DFT results

## CaAlSiN3 in P21, at 600 K
r2SCAN results
phonon thermal conductivity in the a direction inside one 100 nm grain: 5.2 W/(m K)
lattice thermal conductivity along the b axis within a single 100 nm grain: 6.7 W/(m K)
c-axis κph within one 100 nm crystallite: 5.9 W/(m K)

## orthorhombic BaAl₄S₇ in Pmn2₁, no. 31
r2SCAN results
remark: signs depend on the cell's orientation
Pockels tensor component r33 (electronic part): 1.01 pm/V
Pockels tensor component r13 (electronic part): -0.50 pm/V
Pockels tensor component r23 (electronic part): -0.38 pm/V
Pockels tensor component r51 (electronic part): -0.50 pm/V
Pockels tensor component r42 (electronic part): -0.37 pm/V

## triclinic Ba₂As₆O₁₁ in P1, no. 1, negative charge carriers (e⁻)
HSE06+SOC results
S at carrier concentration 1e+18 cm⁻³ and T = 600 K: -731 uV/K
S at carrier concentration 1e+19 cm⁻³ and T = 600 K: -533 uV/K
S at carrier concentration 1e+20 cm⁻³ and T = 600 K: -334 uV/K
S at carrier concentration 1e+21 cm⁻³ and T = 600 K: -130 uV/K

## orthorhombic SrLaInO₄ in Pca2₁, no. 29
r2SCAN results
highest infrared-active longitudinal optical mode frequency: 624 cm^-1

## monoclinic AgInSeS in Cc, no. 9, negative charge carriers (e⁻)
r²SCAN+SOC results
remark: The undoped crystal's own electrons and holes change the coefficient by 10 μV/K or more up to 10¹⁸ per cm³ at 900 K, and the second set's often at heavier doping and lower temperature too. Those values hang on the gap, and on giving electrons and holes the same relaxation time. r2SCAN usually makes a gap too narrow. HSE06 gives these bands a gap of 1.22 eV
S at carrier concentration 1e+18 cm⁻³ and T = 600 K: -307 uV/K
S at carrier concentration 1e+19 cm⁻³ and T = 600 K: -137 uV/K
S at carrier concentration 1e+20 cm⁻³ and T = 600 K: -47 uV/K

## YbClF in P4/nmm, at 300 K
r2SCAN results
cubic-to-harmonic force ratio in percent at classical thermal displacements: 18
four-phonon percentage of the total scattering rate of heat-carrying phonons: 8
percentage of lattice thermal conductivity from wave-like tunnelling: 4

## cubic PtIn₆Ga₂O₈ in Fm3̄m, no. 225, holes
r²SCAN+SOC results
remark: The undoped crystal's own electrons and holes change the coefficient by 10 μV/K or more up to 10¹⁸ per cm³ at 600 K and up to 10¹⁹ at 900 K, and the second set's often at heavier doping and lower temperature too. Those values, of which some even have their sign reversed, hang on the gap, and on giving electrons and holes the same relaxation time. r2SCAN usually makes a gap too narrow. HSE06 gives these bands a gap of 1.47 eV; The holes are so heavy that they may hop rather than move in bands, which the calculation assumes
S at carrier concentration 1e+18 cm⁻³ and T = 300 K: 786 uV/K
S at carrier concentration 1e+19 cm⁻³ and T = 300 K: 587 uV/K
S at carrier concentration 1e+20 cm⁻³ and T = 300 K: 389 uV/K
S at carrier concentration 1e+21 cm⁻³ and T = 300 K: 189 uV/K

## triclinic Cs₂Al₂O(PO₄)₂ in P1̄, no. 2
r2SCAN results
average on-site force constant of Cs: 29 N/m
average on-site force constant of Al: 475 N/m
average on-site force constant of P: 1046 N/m
average on-site force constant of O: 363 N/m

## orthorhombic Sr₅As₄ in Cmce, no. 64, at 300 K
r²SCAN+rVV10 results
lattice thermal conductivity along the a axis: 1.5 W/(m K)
b-direction phonon thermal conductivity kph: 1.6 W/(m K)
lattice thermal conductivity along the c axis: 1.8 W/(m K)

## rhombohedral CoSnO₃ in R3c, no. 161
r²SCAN+U results
heat of formation: -1.66 eV per atom

## orthorhombic PbGa₂O₄ in Ama2, no. 40
r2SCAN results
ν of the strongest IR band: 437 cm^-1
intensity of the strongest IR band: 651 km/mol
IR intensity summed over all modes: 4508 km/mol
highest infrared-active longitudinal optical mode frequency: 794 cm^-1

## tetragonal ZrNiBC in P4/nmm, no. 129
r2SCAN results
plasma frequency: 4.7 eV
vF,rms: 0.44 ×10⁶ m/s
ω_log: 33 meV
α²F(ω)/ω-weighted RMS phonon energy: 45 meV
electron-phonon coupling constant λ times mean square phonon energy: 1200 meV²
energy below which phonons contribute 50% of the EPC constant λ: 26 meV

## rhombohedral ZrSe₂ in R3̄m, no. 166, at 600 K
r²SCAN+rVV10 results
cubic-to-harmonic force ratio in percent at classical thermal displacements: 26
four-phonon percentage of the total scattering rate of heat-carrying phonons: 14
percentage of lattice thermal conductivity from wave-like tunnelling: 3

## Zn2MnTe3 in Cc
r²SCAN+rVV10 and PBEsol+U results
remark: signs depend on the cell's orientation
piezoelectric coefficient d31: 0.3 pC/N
piezoelectric coefficient d32: 0.3 pC/N
piezoelectric coefficient d33: -0.7 pC/N
piezoelectric coefficient d35: 0.2 pC/N

## orthorhombic Sc₃TaO₇ in Cmcm, no. 63
r2SCAN results
remark: has imaginary modes; without LO-TO splitting
highest-frequency Γ mode without LO–TO splitting: 937 cm^-1

## rhombohedral NaLaSe₂ in R3̄m, no. 166
r²SCAN+rVV10 results
energy above the convex hull: 0.0 meV per atom
cohesive energy per atom: 4.70 eV per atom
ρ: 4.74 g/cm3